Computed values

## α-cristobalite SiO2(101) with 4.9 single silanols per nm², band of the Si-O stretch of OH bonded to Si (mixed with the motion of the slab's own bonds; one mode per cell) at the reacting site before the step O-HfCl3* + H2Se → O-HfCl2(SeH)* + HCl (earlier: HfCl4 binds at O-H and loses Cl as HCl), 1.6 nm² cell
HSE06-D3(BJ) results
mean length of the stretching bonds: 1.614 Å